At the r2SCAN+rVV10 level, Cs1 Gd1 Se3 Zn1 (Cmcm) (evaluated at temperature T = 600 K) shows a median group velocity of heat-carrying phonons along the direction of lowest thermal conductivity of 1.1 km s⁻¹ and a median phonon lifetime (heat-carrying modes, minimum-κ direction) of 8.8 ps. At the HSE06 with spin–orbit coupling level, Cu1 Sc1 Te2 (C2/m) shows an intrinsic thermopower at 300 K of 291 uV/K, an intrinsic thermopower at 600 K of 150 uV/K and an intrinsic thermopower at 900 K of 106 uV/K. According to DFT (r2SCAN), Co7 Ge6 Sc4 (Im3̄m) has an average linear coefficient of thermal expansion (CTE) at 100 K of 6.4 ppm/K, an average linear coefficient of thermal expansion (CTE) at 200 K of 10.3 ppm/K, an average linear coefficient of thermal expansion (CTE) at 300 K of 11.5 ppm/K, an average linear coefficient of thermal expansion (CTE) at 400 K of 12.0 ppm/K, an average linear coefficient of thermal expansion (CTE) at 500 K of 12.2 ppm/K and an average linear coefficient of thermal expansion (CTE) at 700 K of 12.5 ppm/K. At the r2SCAN+U level, Co1 O12 V5 (P1) (remark: without LO-TO splitting) shows a highest-frequency Γ mode without LO–TO splitting of 938 cm^-1. At the DFT (r2SCAN) level, PtSO₄ (platinum(II) sulfate) (P4₂/m) shows a one-dimensional r.m.s. amplitude of vibration of platinum atoms at 298 K of 0.084 Å, a one-dimensional r.m.s. amplitude of vibration of sulfur atoms at 298 K of 0.084 Å and a one-dimensional r.m.s. amplitude of vibration of oxygen atoms at 298 K of 0.103 Å. At the DFT (r2SCAN) level, wolframite-type zinc tungstate shows a one-dimensional r.m.s. amplitude of vibration of zinc atoms at 0 K of 0.043 Å, a one-dimensional r.m.s. amplitude of vibration of tungsten atoms at 0 K of 0.027 Å and a one-dimensional r.m.s. amplitude of vibration of oxygen atoms at 0 K of 0.054 Å. According to r2SCAN+U, Ca1 Co2 F6 (P3̄1m) has a ΔEf of -2.97 eV atom⁻¹. According to DFT (r2SCAN), Lu2Mo3O12 (C2/c) (at 300 K) has an a-axis κph within one 100 nm crystallite of 1.3 W/m·K, an intragrain lattice thermal conductivity along b for a grain size of 100 nm of 1.5 W/m·K and a phonon thermal conductivity in the c direction inside one 100 nm grain of 1.2 W/m·K.